{"formula": "reaction Ni(Cp)* + H* → Ni* + CpH* on Ni/Si-terminated NiSi(010) (axes b < a < c)", "xc": "rev-vdW-DF2", "remark": "the surface itself rearranges; the saddle is only one stage's, and another may be higher; DFT didn't follow the whole path", "breaking Ni-C bond distance at the TS [Å]": 2.03, "length of the forming C-H bond in the transition state [Å]": 1.43, "TS imaginary mode frequency with a frozen slab (absolute value) [cm^-1]": 605, "net charge on the adsorbate at the saddle point (Bader partitioning) [e]": -0.88, "ZPE correction to the forward barrier [eV]": -0.03}